Computed values

DFT (r2SCAN) gives a neutral missing Pt atom (next to 12 Mn) in Mn5Pt2Re in P4/mmm (32-atom cell) a DOS near E_F (about ±0.4 eV) of 0.762 states/eV per atom, a spin polarisation near the Fermi level of -7.61 %, a net spin magnetisation per cell of 30.3 μ_B and a largest local magnetic moment (spin contribution) of 3.807 μ_B.
DFT (r2SCAN) gives Ge substituting for Si (next to 3 Ni and 6 Pd) in PdNiSi in P-62m (16.7% Ge) a DOS near E_F (about ±0.4 eV) of 0.263 states/eV per atom.
DFT (r2SCAN) predicts that Cd at a substitutional site in hcp indium metal in P63/mmc (2.78% Cd) has a DOS near E_F (about ±0.4 eV) of 0.464 states/eV per atom.
DFT-PBEsol gives a neutral missing Hf atom (site 1 of 2) in Hf4N5Zr in C2/m (30-atom cell) a DOS near E_F (about ±0.4 eV) of 0.243 states/eV per atom.
GFN1-xTB (tight binding) gives C4NbSi3 in P3m1 a DOS near E_F (about ±0.4 eV) of 0.448 states/eV per atom.
PBE+D3(BJ) predicts that an As-for-Te substitution (site 3 of 3) in S2Se3Te3Ti4 in P3m1 (1 in 9) has a DOS near E_F (about ±0.4 eV) of 0.677 states/eV per atom.
DFT (r2SCAN) predicts that a neutral Sc-on-Co antisite defect (6-fold site) in Co7Ge6Sc4 in Im-3m (34-atom cell) has a DOS near E_F (about ±0.4 eV) of 0.615 states/eV per atom.
DFT-PBE gives an As-for-Si substitution in C11b tungsten silicide (5.56% As) a DOS near E_F (about ±0.4 eV) of 0.174 states/eV per atom.